Simulation summary

We ran r2SCAN meta-GGA on ScZr (space group P-6m2) and found that its G is 41 GPa and its Young's modulus is 104 GPa.

When TiPb<sub>3</sub>O<sub>5</sub> (space group P2<sub>1</sub>) is calculated with r2SCAN+rVV10, the G is 24 GPa and the Young's modulus is 58 GPa.

When Mo<sub>2</sub>La<sub>4</sub>O<sub>11</sub> (space group P4<sub>2</sub>/n) is calculated with r2SCAN+U, the G is 59 GPa and the Young's modulus is 154 GPa.

When Al<sub>2</sub>MgSiN<sub>4</sub> (space group I-42m) is calculated with r2SCAN meta-GGA, the G is 120 GPa and the Young's modulus is 301 GPa.